{"formula": "Nb3Cd", "sg": "C2/m", "xc": "DFT-r2SCAN", "cell volume per atom [Å^3/atom]": 18.6}
{"formula": "Pd5Bi", "sg": "C2/m", "xc": "DFT-r2SCAN", "magnetic moment [Bohr magnetons per atom]": 0.00}
{"formula": "CaCdIn(OH)S3 (0001)", "sg": "R-3m", "case": "against: water", "xc": "DD-RSH-CAM, as a correction to r2SCAN+rVV10", "DD-RSH-CAM ionization potential [eV]": 7.67, "depth of the DD-RSH-CAM conduction band minimum below the vacuum level [eV]": 5.07}
{"formula": "K4Li3Tl2Ga3F18", "sg": "P-3m1", "xc": "DD-r2SCANH with spin-orbit coupling", "theoretical band gap [eV]": 8.31}